Simulation summary

Q: What does TASK give for a (10-10)-oriented film of CaSn2 (about 12 Å thick, with Ga for the outermost Sn)?
A: The calculated band gap is 0.00 eV.

Task: estimate the HSE03 result for a (0 0 1)-oriented Pd3AsSe surface in C2/m, no. 12 (19.2 Å film).
Answer: calculated band gap 0.00 eV

Task: estimate the HSE06+D3(BJ) result for HfTi2Se6 in P-31c, no. 163 (remark: doubtful).
Answer: calculated band gap 0.35 eV

Q: What does HSE06+D3 give for a two-dimensional (2D) nanosheet of vanadyl difluoride in Imm2, no. 44 (3 layers)?
A: The calculated band gap is 3.67 eV.